First-principles data

r²SCAN+U gives tetragonal Mg6ZnCrO8 in P4/mmm a principal component of the electric field gradient at the zinc site of -0.77 ×10²¹ V/m², an asymmetry parameter of the electric field gradient at Zn of 0.00, a magnitude of the Zn quadrupole coupling constant of 2.28 MHz and a highest-frequency Zn NQR line of 0.684 MHz. hybrid DFT (HSE06) gives triclinic K2B10O14(OH)4·H2O in P-1 a computed direct band gap of 7.78 eV and a computed band gap with SOC of 7.74 eV. DFT (r2SCAN) gives tetragonal Sr2CaBN3 in P4/mmm an energy separation between the two highest valence bands of 0.00 eV. r²SCAN+rVV10 gives monoclinic C5H6N2OS in P21/c a second-order elastic constant C11 of 19.8 GPa, a second-order elastic constant C12 of 10.3 GPa, a second-order elastic constant C13 of 21.4 GPa, a second-order elastic constant C22 of 36.3 GPa, a second-order elastic constant C23 of 10.8 GPa and a second-order elastic constant C33 of 35.0 GPa. DFT (r2SCAN) predicts that orthorhombic Y2AuAl in Amm2 has an Y 4d orbital occupancy per atom of 2.0, an Y 4d-band center vs. E_F (occupied states) of -1.88 eV, an Au 5d orbital occupancy per atom of 9.5, an Au 5d-band center vs. E_F (occupied states) of -5.11 eV, an Al 3p orbital occupancy per atom of 2.6 and an Al 3p-band center vs. E_F (occupied states) of -1.84 eV. r²SCAN+U+rVV10 shifted to the HSE06 gap predicts that monoclinic PaTiCl6 in C2/m has a computed energy difference ΔE (absorption onset minus band gap) of 0.53 eV, an absorption threshold for vertical transitions at α = 10 μm⁻¹ of 2.90 eV, a linear absorption coefficient (direct transitions, 589 nm) of 0.00 per μm and a maximum theoretical PV efficiency for a 0.5-micrometer-thick absorber (direct absorption only) of 7.0 %. r²SCAN+rVV10 shifted to the HSE06 gap predicts that orthorhombic SrAl2Te2Se2 in Cccm has a static refractive index n(0) of 2.42, a high-frequency relative permittivity of 5.84, a refractive index at 589 nm of 2.56, a birefringence in the long-wavelength limit of 0.214, a birefringence at 589 nm of 0.270 and a ν_d of 13. DFT (r2SCAN) predicts that Ti6NbRu5 in Immm has an absorption cross section per unit volume of a small sphere in water from 400 to 700 nm of 8.8 μm²/μm³ and an absorption cross section per unit volume of a small sphere in water from 700 to 1350 nm of 4.4 μm²/μm³.